First-principles data

compound & space group & system & functional & remark & net moment [μB/atom] \\
\hline
Fe$_{7}$Co (100) surface & I4/mmm & thickness t = 9.9 Å & r2SCAN meta-GGA & - & 2.60 \\
Fe$_{3}$As (111) surface & Pm$\bar{3}$m & thickness t = 8.3 Å & WC & - & 1.68 \\
Cs$_{2}$MoOF$_{5}$ (100) surface & I4mm & thickness t = 9.7 Å & DFT (PBEsol) & - & 0.11 \\
La$_{2}$FeAlO$_{6}$ (100) surface & I4/m & thickness t = 5.4 Å & DFT (PBEsol) & not the ground state & 0.50 \\
LiBa$_{2}$RuO$_{6}$ (110) surface & Fm$\bar{3}$m & thickness t = 8.5 Å & HISS & - & 0.10 \\
Ir$_{4}$Co & I4/m & - & SCAN+rVV10 & - & 0.45 \\
SrMnTeO$_{6}$ (11$\bar{2}$0) surface & P312 & thickness t = 5.1 Å & HSE06 hybrid DFT & - & 0.33 \\
FeCo$_{4}$ & - & (0001)-oriented film, slab thickness ca. 8 Å, Miller indices {111} referred to the underlying cubic lattice & rev-vdW-DF2+SOC & - & 1.93 \\